Simulation summary

compound	system	functional	remark	result
hydroxylated wurtzite ZnO(0001) surface with 5.6 OH per nm² in bridge sites	N atom (in C6H18N3Zr; bonded to 2 C and Zr) of the adsorbed product of the step O-H* + Zr(NMe2)4 → O-Zr(NMe2)3* + HNMe2, surface concentration Γ = 0.92 nm⁻²	r2SCAN ΔSCF on r2SCAN+rVV10 geometries	not checked against measurements; the slab has an unscreened polarization field; the product may have lower forms	N 1s core-level shift relative to N bonded to 2 C and Zr in gas-phase Zr(NMe2)4 -1.83 eV; nitrogen 1s binding-energy shift due to initial-state effects, relative to N bonded to 2 C and Zr in an isolated TDMAZr molecule -0.96 eV; final-state (screening) part of the N 1s shift (relative to N bonded to 2 C and Zr in gaseous Zr(NMe2)4) -0.87 eV
Ru(0001) (clean surface)	N atom (bonded to 2 C and Si, and to Ru of the surface) of intact adsorbed SiMe3(NMe2), surface concentration Γ = 0.99 nm⁻²	PBEsol ΔSCF on r2SCAN+rVV10 geometries	not checked against measurements	N 1s core-level shift vs. N bound to 2 C and Si in gas-phase DMATMS after adding the work function of the adsorbate-free surface 0.72 eV
Mo(110) with one threefold-site O atom per two top-layer Mo atoms (2×1 periodicity)	N atom (in C2H6N; bonded to 2 C, and to 2 Mo of the surface) of reacted Ta(NMe2)5 (split into C8H24N4Ta (on Mo and O) and C2H6N (on Mo)), surface concentration Γ = 0.89 nm⁻²	RPBE ΔSCF on r2SCAN+rVV10 geometries	not checked against measurements; other products may be lower	ΔEB(N 1s) relative to the site-averaged EB of N bound to 2 C and Ta in PDMAT vapor, after adding the adsorbate-free surface's work function 0.50 eV
hydroxylated α-Al2O3(0001) surface with 15.3 bridging OH groups per nm²	N atom (in C8H24N4Ta; bonded to 2 C and Ta; accepting an H bond from O; one of 4 alike) of the adsorbed product of the step O-H* + Ta(NMe2)5 → O-Ta(NMe2)4* + HNMe2, surface concentration Γ = 0.73 nm⁻²	r2SCAN ΔSCF on r2SCAN+rVV10 geometries	not checked against measurements; the product may have lower forms	core-level N 1s binding-energy shift (relative to N bonded to 2 C and Ta in gaseous Ta(NMe2)5, the mean over its unlike such atoms) -1.11 eV; initial-state part of the N 1s shift (relative to N bonded to 2 C and Ta in gaseous Ta(NMe2)5, the mean over its unlike such atoms) -0.40 eV; final-state (screening) part of the N 1s shift (relative to N bonded to 2 C and Ta in gaseous Ta(NMe2)5, the mean over its unlike such atoms) -0.71 eV
silanol-terminated SiO2 (α-cristobalite, (101) face) with 4.9 single ≡Si–OH sites per nm²	N atom (in C10H18HfNO; bonded to 2 C and Hf) of the adsorbed product of the step O-Hf(C5H5)(NMe2)2* + iPrOH → O-Hf(C5H5)(NMe2)(OiPr)* + HNMe2 (earlier: HfCp(NMe2)3 binds at O-H and loses NMe2 as HNMe2), surface concentration Γ = 0.61 nm⁻²	r2SCAN ΔSCF on r2SCAN+rVV10 geometries	not checked against measurements; the product may have lower forms	ΔBE(N 1s) vs. N bonded to 2 C and 1 Hf in HfCp(NMe2)3(g) 0.20 eV; N 1s core-level shift in the initial-state approximation, referenced to N bonded to 2 C and Hf in gaseous tris(dimethylamido)cyclopentadienylhafnium 0.70 eV; final-state (relaxation) contribution to the N 1s binding-energy shift vs N bound to 2 C and one Hf in gaseous CpHf(NMe2)3 -0.50 eV
TiN(001)/a-HfO2/TiN(001) MIM structure with 5.2 added oxygen atoms per nm²	N atom (bonded to 6 Ti at 2.08 to 2.33 Å; 3.0 Å from the defect's centre; 2.1 Å into the electrode from the electrode's outer plane) at O on N's site (4.3 Å into the electrode from the electrode's outer plane) in a stack	r2SCAN ΔSCF	atoms' shifts narrowly missed their lab check; one small model of the interface; the stack has a lower, rebuilt form	defect-induced shift in the N 1s binding energy of the same atom 0.10 eV
bare Al(111)	N atom (in C6H18HfN3; bonded to 2 C and Hf; one of 2 alike) of the adsorbed product of the step Hf(NMe2)4 → Hf(NMe2)3* + NMe2*, coverage 0.91 per nm²	PBEsol ΔSCF on r2SCAN+rVV10 geometries	not checked against measurements; the product may have lower forms; the hole is probably overscreened in this small cell	ΔBE(N 1s) vs. N bonded to 2 C and Hf in Hf(NMe2)4(g) after adding Φ of the adsorbate-free surface -0.61 eV
clean monoclinic HfO2(-111) surface	N atom (in C6H16NSi; bonded to 2 C and Si) of reacted SiH3(NiPr2) (split into C6H16NSi (on O) and H (on Hf)), surface concentration Γ = 0.76 nm⁻²	PBEsol ΔSCF on r2SCAN+rVV10 geometries	not checked against measurements; other products may be lower	N 1s core-level shift with respect to gaseous SiH3(NiPr2) (its N bound to 2 C and Si) -0.08 eV